Computed values

| formula | symmetry | case | theory | remark | N↑ − N↓ in the atom's Voronoi cell [electrons] |
|---|---|---|---|---|---|
| monoclinic hafnium oxide | P2₁/c, #14 | Lu_Hf–Cuᵢ complex, charge -1, spin 1/2, about C1 symmetry, nucleus: Cu with 4 O at 1.96 to 2.34 Å, 3 Hf at 2.59 to 2.74 Å and 1 Lu at 2.64 Å, part of the defect and with the most spin | DD-PBE0 on HSE06 geometries | this charge is never the stable one | 0.265 |
| 4H-silicon carbide | P6₃mc, #186 | C_Si–P_Si complex, 4H polytype, charge 0, spin 1/2, on the quasi-cubic site of Si and the quasi-cubic site of Si, about C1 symmetry, nucleus: Si with 4 C at 1.88 to 1.90 Å, 2.67 Å from the atom with the most spin | r2SCAN on HSE06 geometries | this charge is never the stable one | 0.032 |